Simulation summary

According to r²SCAN, the (10-10) surface of MgHfAs2 [R-3m] (6.6 Å film) has a DOS near EF (about ±0.2 eV) of 0.385 states/eV per atom. According to GGA-PBEsol, a slab cut parallel to the (100) plane of AlIn₈ (about 10 Å thick) has a work function φ of 3.85 eV. At the PBEsol+DMFT level, NiCrSrP₂ [I4̄m2] shows a long-time d-shell moment in the paramagnet (maximum over sites) of 0.742 μ_B and a maximum equal-time d-shell moment of 2.108 μ_B. According to r²SCAN+D3(BJ)-ATM, Hg incorporated on the Cu sublattice (Hg_Cu) in Cu₂B₂S₃Se [C2] (1 in 8) has a substitution energy E_sub of 2.99 eV. At the PET-OMat-S (machine-learned potential) level, a neutral Ge-on-Zn antisite in Au4ZnGe [Fddd] (36-atom cell, from the pure elements) (remark: doubtful: it relaxed to a cell whose proportions differ from the given one's by over 8%) shows an E_form of 0.38 eV. At the vdW-DF3-opt2 level, TiNb2Sn [F-43m] shows a calculated Eg of 0.00 eV. According to optB88-vdW, Cl incorporated on the Se sublattice (Cl_Se) (site 1 of 3) in W₂Nb₂S₅Se₃ [P1] (1 in 6) has a DOS near EF (about ±0.4 eV) of 0.413 states/eV per atom. At the LDA+U level, Er₂Mg [I4/mmm] shows a DOS near EF (about ±0.2 eV) of 1.985 states/eV per atom, a mean Fermi velocity ⟨vF⟩ of 1.261 10⁵ m/s, a near-EF spin polarization of -61.16 % and a largest single-site spin moment (m_max) of 2.256 μ_B. At the HSE level, neutral Si on the Sn site (Si_Sn) in SnSi₃ [Cm] (40-atom cell, Sn-rich) (remark: doubtful: it includes the strain energy of another functional's geometry) shows an E_form of -0.63 eV. According to r²SCAN, the (010) surface of Sr2GeNAs [P21/m] (5.9 Å film) has an ionization potential of 3.04 eV. According to HSE, Ta substituting for K in rhombohedral KNbO3 [R3m] (1 in 7) (remark: doubtful: the moment doesn't fit the electron count, so bands are partly filled on this k-mesh) has a calculated max. energy gap near EF of 2.150 eV, a calculated electronic gap between occupied and empty levels of 0.000 eV, a total magnetization of the cell of 1.25 μ_B and a largest single-site spin moment (m_max) of 0.361 μ_B. At the HSEsol+SOC level, Bi₂Sb₄STe₈ [Cm] (remark: doubtful: the gap is so narrow that the bands may be crossed or inverted) shows a calculated Eg of 0.13 eV. According to SevenNet-l3i5 (machine-learned potential), Mg incorporated on the Ag sublattice (Mg_Ag) in TiAg₃NaTe₄ [P4̄3m] (1 in 12) has a substitution energy E_sub of -1.12 eV. At the GGA-PBEsol level, In incorporated on the Si sublattice (In_Si) (3-fold site) in Cu₄Hf₃Si₄ [C2/m] (1 in 12) shows a substitution energy E_sub of 1.74 eV. According to AM05, a neutral B interstitial (Bᵢ) in Al₉Hf₂Sc [P4/mmm] (24-atom cell, from the pure elements) (remark: doubtful: it includes the strain energy of another functional's geometry) has an E_form of 1.35 eV. At the GGA-PBEsol level, GaCo₄Mn₃ [I4/mmm] shows a min. optical phonon freq. at Γ (imag. as negative) of 173.8 cm-1. At the GGA-PBEsol level, a neutral Zr vacancy (V_Zr) (13-fold site) in Zr₃S [P1] (32-atom cell, S-rich) shows an E_form of 0.66 eV. At the HSE level, NiPdFe(100) [I4mm] (6.5 Å film) shows a work function φ of 4.09 eV. At the vdW-DF3-opt1 level, IrGe₄(001) [Ccce] (11.4 Å film) (remark: doubtful: it includes the strain energy of another functional's geometry) shows a surface formation energy of 1.31 J m⁻². At the PET-OMAD-S (machine-learned potential) level, Mo₄Sc₄B₃C₃ [P1̄] shows a volume of 13.2 A^3/atom. According to r²SCAN+D3(BJ), Mo₃NbS₄Se₄ [P6̄m2] has a DOS near EF (about ±0.4 eV) of 0.212 states/eV per atom. According to HSE, AlGa₂CuSr [I4̄m2] has a DOS near EF (about ±0.4 eV) of 0.304 states/eV per atom. At the r²SCAN level, AuV₂ [Fmmm] shows a θD^el of 320.5 K. According to WC, CuRhMg₄(100) [I422] (9.5 Å film) has a work function φ of 2.97 eV. At the r²SCAN level, a neutral Se vacancy (V_Se) (site 4 of 8) in MoWNb₂Se₈ [P3m1] (36-atom cell) shows a DOS near EF (about ±0.4 eV) of 0.406 states/eV per atom. At the optB86b-vdW level, HgYb(110) [Pm3̄m] (15.6 Å film) (remark: doubtful) shows a DOS near EF (about ±0.2 eV) of 0.632 states/eV per atom. At the HSE level, Sn₂Pd₂Ba(100) [P4/nmm] (9.5 Å film) (remark: doubtful: it includes the strain energy of another functional's geometry) shows a surface formation energy of 0.76 J m⁻². According to HSE, the (110) face of mercuric fluoride (HgF₂) [Fm3̄m] (21.5 Å film) has an avg. NN distance rNN of 2.386 angstrom, a film thickness (nucleus to nucleus) of 19.72 angstrom and a shortest interatomic distance of 2.344 angstrom. At the r²SCAN-L level, the (110) surface of Mg2Si3O8 [C2/m] (9.4 Å film) shows an ionization potential of 7.23 eV. According to HSE, a neutral Ga vacancy (V_Ga) (site 3 of 5) in AlGa₅InP₇ [Imm2] (28-atom cell, from the pure elements) (remark: doubtful: it includes the strain energy of another functional's geometry) has an E_form of 5.18 eV. At the r²SCAN+rVV10 level, a neutral Ge-on-Fe antisite in Mn2FeGe3 [Cmmm] (36-atom cell) shows a DOS near EF (about ±0.4 eV) of 0.463 states/eV per atom, a near-EF spin polarization of -1.19 %, a total magnetization of the cell of 35.43 μ_B and a largest single-site spin moment (m_max) of 2.577 μ_B. According to r²SCAN, a neutral Ti vacancy (V_Ti) (site 2 of 2) in CrTi₃C₄ [R3̄m] (32-atom cell, from the pure elements) has an E_form of 8.97 eV.